With DFT (r2SCAN), we obtain for Mg3Mn3Fe10As8 (P4mm) a theoretical energy gap of 0.00 eV.
With DFT (r2SCAN), we obtain for Ti2GaAl (P4/mmm) a theoretical energy gap of 0.00 eV.
Calculations on CsLiPt (P63/mmc) with hybrid DFT (HSE06) yield a theoretical energy gap of 1.03 eV.
Calculations on CaLa2ZrO6 (P2_1/c) with hybrid DFT (HSE06) yield a theoretical energy gap of 6.13 eV.
With hybrid DFT (HSE06), we obtain for Cs2HfTe3 (Cmcm) a theoretical energy gap of 1.60 eV.
Calculations on Cd2PtS4 (Cmmm) with r²SCAN+rVV10 yield a theoretical energy gap of 0.49 eV.
With DFT-PBE, we obtain for BaPb (P2_12_12_1) a theoretical energy gap of 0.00 eV.
Calculations on Cs2Co2O5 (C2/c) with r²SCAN+U yield a theoretical energy gap of 1.67 eV.
Calculations on Rb3As7 (R-3) with hybrid DFT (HSE06) yield a theoretical energy gap of 2.14 eV.
With DFT (r2SCAN), we obtain for Rb4NaTlO4 (P2_12_12) a theoretical energy gap of 1.85 eV.
With DFT (r2SCAN), we obtain for Mg2VN3 (Cmc2_1) a theoretical energy gap of 2.20 eV.
Calculations on Sc3Mn2Co4Sb5 (P-4) with DFT (r2SCAN) yield a theoretical energy gap of 0.00 eV.
With DFT (r2SCAN), we obtain for FeVSiO5 (C2/c) a theoretical energy gap of 0.00 eV.
Calculations on Cs2PbMnF6 (Fm-3m) with r²SCANh yield a theoretical energy gap of 4.40 eV.
Calculations on ZrTaP2 (P6_3/mmc) with hybrid DFT (HSE06) yield a theoretical energy gap of 0.00 eV.
Calculations on half-Heusler NbFeBi with hybrid DFT (HSE06) yield a theoretical energy gap of 1.41 eV.
With DFT (r2SCAN), we obtain for AlF3 (Fd-3m) (no spin) a theoretical energy gap of 9.11 eV. When AlF3 (R-3c) is measured, the band gap is 11.0 eV (approximate value).
Calculations on Lu2O2IBr (P2_1/m) with HSEsol yield a theoretical energy gap of 4.33 eV.
Calculations on Ba2LaSbO6 (Fm-3m) with DFT (r2SCAN) yield a theoretical energy gap of 4.94 eV.
Calculations on Bi2CoFeO6 (P4mm) with DFT-PBEsol yield a theoretical energy gap of 0.27 eV.
With PBE+U, we obtain for PbFe2F6 (Fddd) a theoretical energy gap of 3.00 eV.
Calculations on MgBeH4 (C2221) with r²SCANh yield a theoretical energy gap of 5.90 eV.
Calculations on GeSiP2 (R3m) with hybrid DFT (HSE06) yield a theoretical energy gap of 1.13 eV.
With hybrid DFT (HSE06), we obtain for Sr3CuAu2As3 (Cmcm) a theoretical energy gap of 0.00 eV.
With GW (G0W0@r²SCAN), we obtain for berlinite (AlPO4) a theoretical energy gap of 9.71 eV. When AlPO4 (phase not stated) is measured, the optical gap is 8.1 eV.
Calculations on LiCuNbBr7 (C2) with hybrid DFT (HSE06) yield a theoretical energy gap of 1.00 eV.
Calculations on LaSbTe (Pnma) with DFT (r2SCAN) yield a theoretical energy gap of 0.38 eV.
Calculations on Na2CdSn (P63/mmc) with hybrid DFT (HSE06) yield a theoretical energy gap of 0.00 eV.
Calculations on PbNi2F6 (R32) with DFT (r2SCAN) yield a theoretical energy gap of 3.12 eV.
With an optimally tuned hybrid with spin-orbit coupling, we obtain for BaCuSF (P4/nmm) a theoretical energy gap of 3.33 eV. Measurements on it find a band gap of 3.2 eV (298 K, bulk sample, undoped).
Calculations on SrEuPI (C2/m) with DFT (r2SCAN) yield a theoretical energy gap of 0.00 eV.
Calculations on BiHf2TaO8 (P2) with hybrid DFT (HSE06) yield a theoretical energy gap of 4.63 eV.